Relaxed structures from a DFT study of ScN (Fm-3m); in shear on (111) along [11-2]

They can include metastable forms, forms that only their symmetry keeps from distorting, and reference structures, such as a clean host or a free molecule. Many lattices were held, and may come from another functional.

The crystal (ScN), relaxed in r2SCAN with its shear strain held at 1.4% and its other strains free:
{"group": "C2/m", "cell": {"a": 5.485, "b": 3.182, "c": 3.201, "beta": 125.48}, "sites": [["N", "2d", 0, 0.5, 0.5], ["Sc", "2a", 0, 0, 0]]}

The crystal (ScN), relaxed in r2SCAN with its shear strain held at 3.5% and its other strains free:
{"group": "C2/m", "cell": {"a": 5.455, "b": 3.184, "c": 3.235, "beta": 125.84}, "sites": [["N", "2d", 0, 0.5, 0.5], ["Sc", "2a", 0, 0, 0]]}

The crystal (ScN), relaxed in r2SCAN with its shear strain held at 7% and its other strains free:
{"group": "C2/m", "cell": {"a": 5.419, "b": 3.188, "c": 3.296, "beta": 126.55}, "sites": [["N", "2d", 0, 0.5, 0.5], ["Sc", "2a", 0, 0, 0]]}

The crystal (ScN), relaxed in r2SCAN with its shear strain held at 10.5% and its other strains free:
{"group": "C2/m", "cell": {"a": 5.399, "b": 3.192, "c": 3.364, "beta": 127.37}, "sites": [["N", "2d", 0, 0.5, 0.5], ["Sc", "2a", 0, 0, 0]]}

The crystal (ScN), relaxed in r2SCAN with its shear strain held at 14% and its other strains free:
{"group": "C2/m", "cell": {"a": 5.395, "b": 3.197, "c": 3.437, "beta": 128.29}, "sites": [["N", "2d", 0, 0.5, 0.5], ["Sc", "2a", 0, 0, 0]]}

The crystal (ScN), relaxed in r2SCAN with its shear strain held at 17.5% and its other strains free:
{"group": "C2/m", "cell": {"a": 5.405, "b": 3.201, "c": 3.516, "beta": 129.26}, "sites": [["N", "2d", 0, 0.5, 0.5], ["Sc", "2a", 0, 0, 0]]}

The crystal (ScN), relaxed in r2SCAN with its shear strain held at 21% and its other strains free:
{"group": "C2/m", "cell": {"a": 5.429, "b": 3.206, "c": 3.599, "beta": 130.3}, "sites": [["N", "2d", 0, 0.5, 0.5], ["Sc", "2a", 0, 0, 0]]}

The crystal (ScN), relaxed in r2SCAN with its shear strain held at 24.5% and its other strains free:
{"group": "C2/m", "cell": {"a": 5.464, "b": 3.212, "c": 3.686, "beta": 131.33}, "sites": [["N", "2d", 0, 0.5, 0.5], ["Sc", "2a", 0, 0, 0]]}

The crystal (ScN), relaxed in r2SCAN with its shear strain held at 28% and its other strains free:
{"group": "C2/m", "cell": {"a": 5.511, "b": 3.222, "c": 3.776, "beta": 132.43}, "sites": [["N", "2d", 0, 0.5, 0.5], ["Sc", "2a", 0, 0, 0]]}

The crystal (ScN), relaxed in r2SCAN with its shear strain held at 31.5% and its other strains free:
{"group": "C2/m", "cell": {"a": 5.566, "b": 3.231, "c": 3.869, "beta": 133.51}, "sites": [["N", "2d", 0, 0.5, 0.5], ["Sc", "2a", 0, 0, 0]]}

The crystal (ScN), relaxed in r2SCAN with its shear strain held at 35% and its other strains free:
{"group": "C2/m", "cell": {"a": 5.634, "b": 3.242, "c": 3.965, "beta": 134.6}, "sites": [["N", "2d", 0, 0.5, 0.5], ["Sc", "2a", 0, 0, 0]]}

The crystal (ScN), relaxed in r2SCAN with its shear strain held at 38.5% and its other strains free:
{"group": "C2/m", "cell": {"a": 5.683, "b": 3.255, "c": 3.991, "beta": 134.33}, "sites": [["N", "2c", 0, 0, 0.5], ["Sc", "2a", 0, 0, 0]]}

The crystal (ScN), relaxed in r2SCAN with its shear strain held at 45.5% and its other strains free:
{"group": "C2/m", "cell": {"a": 5.752, "b": 3.29, "c": 3.955, "beta": 132.13}, "sites": [["N", "2c", 0, 0, 0.5], ["Sc", "2a", 0, 0, 0]]}

The crystal (ScN), relaxed in r2SCAN with its shear strain held at 49% and its other strains free:
{"group": "C2/m", "cell": {"a": 5.788, "b": 3.31, "c": 3.941, "beta": 131.02}, "sites": [["N", "2c", 0, 0, 0.5], ["Sc", "2a", 0, 0, 0]]}

The crystal (ScN), relaxed in r2SCAN with its shear strain held at 52.5% and its other strains free:
{"group": "C2/m", "cell": {"a": 5.824, "b": 3.331, "c": 3.929, "beta": 129.88}, "sites": [["N", "2c", 0, 0, 0.5], ["Sc", "2a", 0, 0, 0]]}

The crystal (ScN), relaxed in r2SCAN with its shear strain held at 42% and its other strains free:
{"group": "C2/m", "cell": {"a": 5.715, "b": 3.272, "c": 3.97, "beta": 133.24}, "sites": [["N", "2c", 0, 0, 0.5], ["Sc", "2a", 0, 0, 0]]}

The crystal (ScN), relaxed in PBEsol with its shear strain held at 1.4% and its other strains free:
{"group": "C2/m", "cell": {"a": 5.448, "b": 3.159, "c": 3.18, "beta": 125.47}, "sites": [["N", "2d", 0, 0.5, 0.5], ["Sc", "2a", 0, 0, 0]]}

The crystal (ScN), relaxed in PBEsol with its shear strain held at 3.5% and its other strains free:
{"group": "C2/m", "cell": {"a": 5.418, "b": 3.16, "c": 3.213, "beta": 125.81}, "sites": [["N", "2d", 0, 0.5, 0.5], ["Sc", "2a", 0, 0, 0]]}

The crystal (ScN), relaxed in PBEsol with its shear strain held at 7% and its other strains free:
{"group": "C2/m", "cell": {"a": 5.382, "b": 3.161, "c": 3.275, "beta": 126.49}, "sites": [["N", "2d", 0, 0.5, 0.5], ["Sc", "2a", 0, 0, 0]]}

The crystal (ScN), relaxed in PBEsol with its shear strain held at 10.5% and its other strains free:
{"group": "C2/m", "cell": {"a": 5.363, "b": 3.162, "c": 3.343, "beta": 127.29}, "sites": [["N", "2d", 0, 0.5, 0.5], ["Sc", "2a", 0, 0, 0]]}

The crystal (ScN), relaxed in PBEsol with its shear strain held at 14% and its other strains free:
{"group": "C2/m", "cell": {"a": 5.36, "b": 3.163, "c": 3.417, "beta": 128.21}, "sites": [["N", "2d", 0, 0.5, 0.5], ["Sc", "2a", 0, 0, 0]]}

The crystal (ScN), relaxed in PBEsol with its shear strain held at 17.5% and its other strains free:
{"group": "C2/m", "cell": {"a": 5.372, "b": 3.165, "c": 3.496, "beta": 129.18}, "sites": [["N", "2d", 0, 0.5, 0.5], ["Sc", "2a", 0, 0, 0]]}

The crystal (ScN), relaxed in PBEsol with its shear strain held at 21% and its other strains free:
{"group": "C2/m", "cell": {"a": 5.396, "b": 3.168, "c": 3.579, "beta": 130.22}, "sites": [["N", "2d", 0, 0.5, 0.5], ["Sc", "2a", 0, 0, 0]]}

The crystal (ScN), relaxed in PBEsol with its shear strain held at 24.5% and its other strains free:
{"group": "C2/m", "cell": {"a": 5.434, "b": 3.172, "c": 3.667, "beta": 131.27}, "sites": [["N", "2d", 0, 0.5, 0.5], ["Sc", "2a", 0, 0, 0]]}

The crystal (ScN), relaxed in PBEsol with its shear strain held at 28% and its other strains free:
{"group": "C2/m", "cell": {"a": 5.481, "b": 3.178, "c": 3.757, "beta": 132.37}, "sites": [["N", "2d", 0, 0.5, 0.5], ["Sc", "2a", 0, 0, 0]]}

The crystal (ScN), relaxed in PBEsol with its shear strain held at 31.5% and its other strains free:
{"group": "C2/m", "cell": {"a": 5.54, "b": 3.185, "c": 3.851, "beta": 133.45}, "sites": [["N", "2d", 0, 0.5, 0.5], ["Sc", "2a", 0, 0, 0]]}

The crystal (ScN), relaxed in PBEsol with its shear strain held at 35% and its other strains free:
{"group": "C2/m", "cell": {"a": 5.605, "b": 3.194, "c": 3.945, "beta": 134.55}, "sites": [["N", "2d", 0, 0.5, 0.5], ["Sc", "2a", 0, 0, 0]]}

The crystal (ScN), relaxed in PBEsol with its shear strain held at 38.5% and its other strains free:
{"group": "C2/m", "cell": {"a": 5.657, "b": 3.203, "c": 3.975, "beta": 134.35}, "sites": [["N", "2c", 0, 0, 0.5], ["Sc", "2a", 0, 0, 0]]}

The crystal (ScN), relaxed in PBEsol with its shear strain held at 45.5% and its other strains free:
{"group": "C2/m", "cell": {"a": 5.718, "b": 3.231, "c": 3.936, "beta": 132.1}, "sites": [["N", "2c", 0, 0, 0.5], ["Sc", "2a", 0, 0, 0]]}

The crystal (ScN), relaxed in PBEsol with its shear strain held at 49% and its other strains free:
{"group": "C2/m", "cell": {"a": 5.75, "b": 3.25, "c": 3.922, "beta": 130.94}, "sites": [["N", "2c", 0, 0, 0.5], ["Sc", "2a", 0, 0, 0]]}

The crystal (ScN), relaxed in PBEsol with its shear strain held at 42% and its other strains free:
{"group": "C2/m", "cell": {"a": 5.686, "b": 3.216, "c": 3.953, "beta": 133.23}, "sites": [["N", "2c", 0, 0, 0.5], ["Sc", "2a", 0, 0, 0]]}

The crystal (ScN), relaxed in PBEsol with its shear strain held at 52.5% and its other strains free:
{"group": "C2/m", "cell": {"a": 5.784, "b": 3.27, "c": 3.913, "beta": 129.76}, "sites": [["N", "2c", 0, 0, 0.5], ["Sc", "2a", 0, 0, 0]]}

The crystal (ScN), relaxed in RPBE with its shear strain held at 1.4% and its other strains free:
{"group": "C2/m", "cell": {"a": 5.543, "b": 3.216, "c": 3.235, "beta": 125.49}, "sites": [["N", "2d", 0, 0.5, 0.5], ["Sc", "2a", 0, 0, 0]]}

The crystal (ScN), relaxed in RPBE with its shear strain held at 3.5% and its other strains free:
{"group": "C2/m", "cell": {"a": 5.512, "b": 3.22, "c": 3.268, "beta": 125.86}, "sites": [["N", "2d", 0, 0.5, 0.5], ["Sc", "2a", 0, 0, 0]]}

The crystal (ScN), relaxed in RPBE with its shear strain held at 7% and its other strains free:
{"group": "C2/m", "cell": {"a": 5.475, "b": 3.226, "c": 3.329, "beta": 126.59}, "sites": [["N", "2d", 0, 0.5, 0.5], ["Sc", "2a", 0, 0, 0]]}

The crystal (ScN), relaxed in RPBE with its shear strain held at 10.5% and its other strains free:
{"group": "C2/m", "cell": {"a": 5.454, "b": 3.233, "c": 3.397, "beta": 127.42}, "sites": [["N", "2d", 0, 0.5, 0.5], ["Sc", "2a", 0, 0, 0]]}

The crystal (ScN), relaxed in RPBE with its shear strain held at 14% and its other strains free:
{"group": "C2/m", "cell": {"a": 5.451, "b": 3.239, "c": 3.472, "beta": 128.34}, "sites": [["N", "2d", 0, 0.5, 0.5], ["Sc", "2a", 0, 0, 0]]}

The crystal (ScN), relaxed in RPBE with its shear strain held at 17.5% and its other strains free:
{"group": "C2/m", "cell": {"a": 5.461, "b": 3.246, "c": 3.551, "beta": 129.31}, "sites": [["N", "2d", 0, 0.5, 0.5], ["Sc", "2a", 0, 0, 0]]}

The crystal (ScN), relaxed in RPBE with its shear strain held at 21% and its other strains free:
{"group": "C2/m", "cell": {"a": 5.484, "b": 3.255, "c": 3.635, "beta": 130.34}, "sites": [["N", "2d", 0, 0.5, 0.5], ["Sc", "2a", 0, 0, 0]]}

The crystal (ScN), relaxed in RPBE with its shear strain held at 24.5% and its other strains free:
{"group": "C2/m", "cell": {"a": 5.52, "b": 3.264, "c": 3.723, "beta": 131.37}, "sites": [["N", "2d", 0, 0.5, 0.5], ["Sc", "2a", 0, 0, 0]]}

The crystal (ScN), relaxed in RPBE with its shear strain held at 28% and its other strains free:
{"group": "C2/m", "cell": {"a": 5.568, "b": 3.276, "c": 3.815, "beta": 132.46}, "sites": [["N", "2d", 0, 0.5, 0.5], ["Sc", "2a", 0, 0, 0]]}

The crystal (ScN), relaxed in RPBE with its shear strain held at 31.5% and its other strains free:
{"group": "C2/m", "cell": {"a": 5.624, "b": 3.288, "c": 3.909, "beta": 133.52}, "sites": [["N", "2d", 0, 0.5, 0.5], ["Sc", "2a", 0, 0, 0]]}

The crystal (ScN), relaxed in RPBE with its shear strain held at 35% and its other strains free:
{"group": "C2/m", "cell": {"a": 5.692, "b": 3.302, "c": 4.007, "beta": 134.6}, "sites": [["N", "2d", 0, 0.5, 0.5], ["Sc", "2a", 0, 0, 0]]}

The crystal (ScN), relaxed in RPBE with its shear strain held at 38.5% and its other strains free:
{"group": "C2/m", "cell": {"a": 5.742, "b": 3.318, "c": 4.032, "beta": 134.34}, "sites": [["N", "2c", 0, 0, 0.5], ["Sc", "2a", 0, 0, 0]]}

The crystal (ScN), relaxed in RPBE with its shear strain held at 45.5% and its other strains free:
{"group": "C2/m", "cell": {"a": 5.815, "b": 3.357, "c": 3.996, "beta": 132.17}, "sites": [["N", "2c", 0, 0, 0.5], ["Sc", "2a", 0, 0, 0]]}

The crystal (ScN), relaxed in RPBE with its shear strain held at 49% and its other strains free:
{"group": "C2/m", "cell": {"a": 5.853, "b": 3.38, "c": 3.983, "beta": 131.07}, "sites": [["N", "2c", 0, 0, 0.5], ["Sc", "2a", 0, 0, 0]]}

The crystal (ScN), relaxed in RPBE with its shear strain held at 42% and its other strains free:
{"group": "C2/m", "cell": {"a": 5.777, "b": 3.337, "c": 4.012, "beta": 133.26}, "sites": [["N", "2c", 0, 0, 0.5], ["Sc", "2a", 0, 0, 0]]}
